Simulation summary

## MoO2I2 adsorbed on Mo(110) precovered with 10.7 CO per nm², 1.12 nm² cell
rev-vdW-DF2 results
remark: this method missed its lab check on clean surfaces; the layer rearranges into a higher form than its reference, and a lower one may exist; it may split as it lands
weakening of adsorption relative to the clean surface (positive if weaker): 4.47 eV

## Cu(acac)2 adsorbed on Al-terminated θ-CuAl2(001) precovered with 15.9 Al per nm², 1.83 nm² cell, acac: acetylacetonate
RPBE//rev-vdW-DF2 results
remark: the same calculation in rev-vdW-DF2 missed its lab check on clean surfaces; a bond is so stretched that an adsorbate may be little more than its pieces; an adsorbed state may be short-lived; it may split as it lands; the surface itself rearranges; the clean surface was searched harder than the layer
weakening of adsorption relative to the clean surface (positive if weaker): -0.36 eV

## SiH$_3$N(CH$_3$)$_2$/(CH$_3$)$_3$CN-covered tetragonal MoSi$_2$(112) (Si-terminated, 2.4 (CH$_3$)$_3$CN/nm²), slab area 1.65 × 10⁻¹⁴ cm² per cell
RPBE//rev-vdW-DF2 results
remark: the same calculation in rev-vdW-DF2 missed its lab check on clean surfaces; the clean surface's cell may differ in width; it binds differently on the clean surface
weakening of adsorption relative to the clean surface (positive if weaker): 0.46 eV

## (CH3)2NNH2 adsorbed on Ru(0001) precovered with 0.6 cymene per nm², 1.59 nm² cell, cymene: p-cymene
rev-vdW-DF2 results
remark: this method missed its lab check on clean surfaces; the clean surface's cell may differ in width
weakening of adsorption relative to the clean surface (positive if weaker): 0.28 eV